Calculated properties

compound	case	theory	remark	result
SiH₃CH₃ adsorbate on a tetragonal MoSi₂(112) slab with Si termination and a pre-existing Br adlayer of 6.5 atoms nm⁻²	slab cell with a surface area of 1.24 nm²	rev-vdW-DF2	the surface itself rearranges; the layer has a lower arrangement that the search missed	C-H bond length of the adsorbed species 1.10 angstrom; C-Si bond length of the adsorbed species 1.88 angstrom; maximum Si–H bond distance in the adsorbate 1.50 angstrom
Ta(HN(CH3)2)(N(CH3)2)4N adsorbed on N-terminated ε-TaN(10-11)	-	rev-vdW-DF2	some starts fell apart, so it may be short-lived	C-H bond length of the adsorbed species 1.14 angstrom
SiH₃CH₃ adsorbed on the CH₃O-precovered Si-terminated NbSi₂(10-12) surface (7.8 CH₃O/nm²)	slab cell with a surface area of 1.53 nm²	rev-vdW-DF2	the surface itself rearranges; an adsorbed state may be short-lived	C-H bond length of the adsorbed species 1.10 angstrom; C-Si bond length of the adsorbed species 1.88 angstrom; maximum Si–H bond distance in the adsorbate 1.50 angstrom